We ran AM05 on CsRbBi2O5 (P1) (remark: doubtful: the cell and its end members may not have kept one structure) and found that its energy of mixing from Cs2Bi2O5 and Rb2Bi2O5 in the P1 structure is 3.828 meV/atom.